Calculated properties

## Fe₃Er₂Si₅ [P4/mnc]
r2SCAN results
bulk elastic modulus: 140 GPa

## rock-salt TiN, (100) slab, sites: 1
RPA, on RPBE's structures results
RPA adsorption energy of H: 0.29 eV

## Zr₄BN₃ [Pm-3m], (100) slab
r2SCAN results
remark: on the Zr2BN side of (100), next to B and Zr, at a higher saddle than the lowest, with the bond at 1.27 Å
N₂ dissociation TS energy (r2SCAN): 0.958 eV

## VPbKO₄ [Pnma], (001) slab
r2SCAN results
E_surf: 0.34 J m-2

## monoclinic PdSe₂
r2SCAN results
modulus of rigidity: 31 GPa
E: 79 GPa

## HfZnN₂ [P3m1]
HSE06 with spin-orbit coupling where it matters, over all directions results
electron effective mass: 0.85 m0

## La7Ti8VSb8O48 [P312]
r2SCANh results
average volume per atom: 13.0 Å³ per atom

## AuHg₇Ag₁₆Ge₈O₃₂ [P1]
r2SCAN results
average volume per atom: 14.8 Å³ per atom

## Co₂Ge [Pnma]
r2SCAN results
elongation ratio of the Wulff shape: 1.03
Wulff shape flatness: 1.01
largest {hkl} Wulff area fraction: 33 %
weighted surface energy of the Wulff shape: 1.47 J m-2
E_form (5 nm NP): 0.146 eV/atom
ECS sphericity: 0.93

## AlInCu₂S₄ [I-4]
an optimally tuned hybrid with spin-orbit coupling results
calculated energy band gap: 2.31 eV

## Sn₃Li₄S₈ [R-3m], (0001) slab
r2SCAN results
ionization energy: 4.81 eV

## ScBiTe₃ [R3m]
vdW-DF-cx results
average volume per atom: 31.3 Å³ per atom

## Sr2TaNb4O9 [P4/mmm]
r2SCAN results
E_f: -2.82 eV/atom

## Nb₈Sn₇BeO₂₈ [C2], spin-unpolarized
r2SCANh results
calculated energy band gap: 2.90 eV

## SnNiZr half-Heusler
the study of doping limits (r2SCAN, against HSE06's band edges) results
n-type dopability limit below the conduction-band minimum (CBM): -1.05 eV
lowest Fermi level attainable by p-type doping, referenced to the VBM: -0.43 eV

## Sc₃SiSe₂ [C2/c]
r2SCAN results
E_f: -1.54 eV/atom

## SnBe₈Ag₁₆Si₇Te₃₂ [I-4]
HSEsol results
magnetic moment per atom: 0.00 μB per atom

## Ni₅HfO₁₀B₂ [Pnma], (110) slab
r2SCAN+U results
ionization energy: 5.54 eV

## HgBaGeTe₄ [Ama2]
r2SCAN+rVV10 results
calculated energy band gap: 0.64 eV

## Ta4GaC3 [P63/mmc], interstitial Al
r2SCAN results
remark: with one Ga atom pushed out of its site, with the framework broken
E_b of one added Al atom: -2.18 eV

## GaSc₆Te₃S₂ [C2/m]
r2SCAN+rVV10 results
magnetic moment per atom: 0.00 μB per atom

## V₂CaO₆ [Pnma]
HSE06 results
calculated lowest direct bandgap: 4.13 eV

## Ni₂NdSrGe₄ [Amm2], (011) slab, spin-unpolarized
r2SCAN results
E_surf: 1.05 J m-2

## In₅As₃Se₃ [Pmm2]
HSEsol results
calculated lowest direct bandgap: 0.85 eV
calculated density: 5.45 g/cm^3
signed distance to the hull of all other phases (positive above): 14 meV/atom

## hexagonal LiZnSb [P63mc]
HSE06 results
calculated lowest direct bandgap: 1.06 eV
calculated SOC-corrected band gap: 0.79 eV

## Sr₃AsN [Pm-3m]
r2SCAN results
calculated density: 4.44 g/cm^3
signed distance to the hull of all other phases (positive above): 28 meV/atom
energy of cohesion: 3.68 eV/atom

## V₅CuO₁₂ [C2/m]
r2SCAN results
magnetic moment per atom: 0.11 μB per atom

## witherite (BaCO3) [Pnma], gap: HSE06
the Bethe-Salpeter equation (on r2SCAN's bands, from HSE06's gap) results
optical gap (first bright exciton, based on the HSE06 fundamental gap): 5.74 eV

## kappa-Mo₄Zr₉O₃
r2SCAN results
bulk elastic modulus: 165 GPa

## Al₉La₅ [R-3m], (0001) slab
r2SCAN results
workfunction: 2.82 eV

## CoSc₂GeSi [C2/m]
r2SCAN results
E_f: -0.83 eV/atom

## Ti₃CSe [Cmcm]
r2SCAN results
calculated energy band gap: 0.00 eV